Calculated properties

| Formula | Space group | Case | Method | Remark | Result |
|---|---|---|---|---|---|
| magnesium zirconate (MgZrO$_3$) | R$\bar{3}$, no. 148 | temperature: 300 | Boltzmann equation in r²SCAN | - | average κ$_L$ at 300 K (BTE, r2SCAN) 8.93 W/(m·K); κ$_{lat}$ along the lowest-conductivity axis (T = 300 K, r²SCAN) 8.76 W/(m·K); κ$_L$ anisotropy (max/min) at 300 K from the r²SCAN phonon BTE 1.06; average phonon broadening relative to mode frequency at 300 K from the BTE with the r2SCAN functional 1.86 %; wave-like tunneling fraction of the lattice thermal conductivity at 300 K from the Boltzmann transport equation with r2SCAN 4.53 % |
| CdPPd$_5$(101) surface | P4/mmm, no. 123 | - | r2SCAN meta-GGA | - | specific surface energy 1.45 J/m² |
| (110) Ti2CaBaO6 surface | P4/mmm | - | r2SCAN meta-GGA | - | specific surface energy 1.07 J/m² |
| CoNiSi$_4$ | R$\bar{3}$m, no. 166 | - | r2SCAN meta-GGA | - | proportion of the positive part of the thermal expansion coefficient α at 300 K cancelled by phonons with Grüneisen parameter γ < 0, from the r2SCAN functional 0.00 %; direction-averaged CLTE at 300 K (full QHA with r2SCAN) 8.7 ppm/°C |
| Zr5Ge2Sb2 | Cmce | - | r²SCAN+rVV10 | - | frequency increase Δω of the highest Raman mode on a linear contraction of 1% 13.4 1/cm |
| Cu2ZnSiSeS3 | Cm | temperature: 300, mass of: Si, mass: 72.6 | Boltzmann equation in r²SCAN, with Si's mass set to 72.6 | - | coherence fraction κ$_C$/(κ$_P$ + κ$_C$) at 300 K from r2SCAN BTE calculations with one element's mass modified 1.84 %; four-phonon contribution to the total scattering rate of heat-carrying phonons at 300 K with one element's mass modified (BTE, r2SCAN) 12.0 %; phonon MFP at 50% κ$_L$ accumulation at 300 K from the r2SCAN BTE with the atomic mass of one element modified 170.0 nm; lattice thermal conductivity along the a axis at 300 K from the Boltzmann transport equation in r2SCAN with the atomic mass of one element changed 7.81 W/(m·K); r2SCAN lattice thermal conductivity κ$_{lat}$ in the b direction at 300 K from the Boltzmann transport equation with one element's mass altered 6.90 W/(m·K); r²SCAN Boltzmann transport lattice thermal conductivity κ$_{lat}$ along c at 300 K with an artificial mass for one element 6.79 W/(m·K) |
| CoNiO$_{12}$V$_4$ | C2, no. 5 | - | derived from displacements and Berry phases for the dielectric response (r²SCAN+U) | - | average frequency of the IR-active modes 246 1/cm |
| C$_3$Sn$_2$Ti$_5$ | R$\bar{3}$m, no. 166 | - | Ziman's formula (on r²SCAN's electron-phonon coupling, with PBEsol's spin-orbit correction) | - | temperature coefficient of the phonon-limited resistivity at 300 K (r2SCAN, with any spin-orbit correction) 0.433 % per K |
| OTeZr | P4/nmm, no. 129 | temperature: 900, bands: hse06 | Boltzmann transport at a constant relaxation time (r²SCAN's bands fitted to HSE06's, with spin-orbit coupling) | - | undoped Seebeck coefficient at 900 K 310 μV K⁻¹ |
| Ba3WN3 | P63/m | - | r2SCAN meta-GGA | - | formation energy from the elements -0.94 eV per atom |
| GdOCl | P4/nmm | - | r2SCAN meta-GGA | - | V/N 17.4 Å^3/atom |
| In2S | R-3m | - | r²SCAN+rVV10 | - | formation energy from the elements -0.39 eV per atom |
| stannite CuInS$_4$Zn$_2$ | - | - | PBEsol, with HSE06's band energies | - | n-type weighted mobility μ$_n$(m$_d$*/m$_0$)^(3/2) 53 cm² V⁻¹ s⁻¹; mobility of electrons along the unique axis c of a uniaxial crystal 570 cm² V⁻¹ s⁻¹ |
| AsGe$_2$Te$_6$(22$\bar{1}$) surface | C2/c, no. 15 | - | r²SCAN+rVV10 | perhaps lowered by a distortion | specific surface energy 0.25 J/m² |
| Sc3CuSi2 | Pnma | - | r²SCAN+rVV10 | - | formation energy from the elements -0.71 eV per atom |
| CaZn5 | P6/mmm | - | r2SCAN meta-GGA | - | magnetic moment 0.00 μ_B/atom |
| Mg$_2$OSe | Pmmn, no. 59 | - | r2SCAN meta-GGA | - | magnetic moment 0.00 μ_B/atom |
| La$_2$NiSb | Pnma, no. 62 | - | r2SCAN meta-GGA | - | maximum local magnetic moment 0.07 Bohr magnetons; μ$_{0M}$ 0.00 T; magnitude of the spin polarization at the Fermi level 0.00 % |
| manganese(IV) selenite (Mn(SeO$_3$)$_2$) | P2$_1$/c, no. 14 | - | r2SCAN meta-GGA | - | direction-averaged CLTE at 300 K (full QHA with r2SCAN) 9.5 ppm/°C; proportion of the positive part of the thermal expansion coefficient α at 300 K cancelled by phonons with Grüneisen parameter γ < 0, from the r2SCAN functional 3 % |
| Ni$_3$RhY$_4$ | Pmm2, no. 25 | - | r2SCAN meta-GGA | - | magnetic moment 0.00 μ_B/atom |
| GaLuO$_6$Zn$_3$ | R3m, no. 160 | - | r2SCAN meta-GGA | - | bulk elastic modulus 163 GPa |
| Sb2TeSe5 | Cmcm | - | r²SCAN+D4 | - | magnetic moment 0.00 μ_B/atom |
| Al$_2$Cu$_5$Pd | P4/mmm, no. 123 | - | r2SCAN meta-GGA | - | magnetic moment 0.00 μ_B/atom |
| Co$_3$FeGe | R$\bar{3}$m, no. 166 | - | r2SCAN meta-GGA | - | V/N 11.4 Å^3/atom |